Formula; Space group; System; Method; Remark; Surface energy [J/m2]
AgCaSr; C2/m; (001)-oriented surface, d_slab = 21.7 Å; PBEsol; -; 0.58
NiTa2Ge; P21/m; (001)-oriented surface, d_slab = 13.1 Å; PBEsol; -; 2.55
Bi2O2Se; C2/c; (001) surface, 11.5 Å film; HSE06; -; 0.33
AgYS2; C2/m; (001)-oriented surface, d_slab = 12.2 Å; HSE06; -; 1.02
ZrHfCN; I-4m2; (100)-oriented surface, d_slab = 9.2 Å; r²SCAN; -; 1.61
AuNb2C; R3m; (11-20)-oriented surface, d_slab = 6.2 Å; PET-OMat-S (machine-learned potential); -; 2.06
SrSn2Se3; Pmc21; (110) surface, 11.3 Å film; r²SCAN; -; 0.31
Al6PtLa2Si4; R-3m; (10-11)-oriented surface, d_slab = 7.2 Å; HSE06; doubtful: it includes the strain energy of another functional's geometry; 1.21
PtSbAs; P213; (001)-oriented surface, d_slab = 15.6 Å; revTPSS; doubtful: it includes the strain energy of another functional's geometry; 1.00
InNi2Co2Sb; P-6m2; (11-20)-oriented surface, d_slab = 8.5 Å; r²SCAN; "not the ground state; doubtful"; 1.11
PdCsBr3; C2/m; (010)-oriented surface, d_slab = 16.1 Å; PBEsol; -; 0.05
Ru2WSi; P4/mmm; (110)-oriented surface, d_slab = 8.1 Å; HSE06; doubtful: it includes the strain energy of another functional's geometry; 2.81